1. (110)-oriented MnGaB surface (space group Cmmm), 5.5 Å film: r2SCAN calculated E_g 0.00 eV
2. (11-20)-oriented Ta2MoCrN4 surface (space group P-6m2), 5.7 Å film: HSE06 calculated E_g 0.00 eV
3. NbFeNi2 (space group I4/mmm), (100) surface, 3.6 Å film: HSE06 calculated E_g 0.00 eV
4. (010)-oriented CaLa2HfO6 surface (space group P2_1/c), 6.0 Å film: r2SCAN calculated E_g 3.54 eV
5. AgInSe2 (space group P3m1): r2SCAN calculated E_g 0.00 eV [measured: AgInSe2 (chalcopyrite, I-42d): band gap = 1.2 eV (298 K)]
6. Mg4In5Ga (space group P4/mmm), (110) surface, 9.1 Å film: HSE12s calculated E_g 0.00 eV
7. (110)-oriented CdSiN2 surface (space group I-42d), 13.5 Å film: PBEsol calculated E_g 1.52 eV
8. Rh2CoSe6 (space group C2/m), (110) surface, 14.3 Å film: r2SCAN calculated E_g 0.00 eV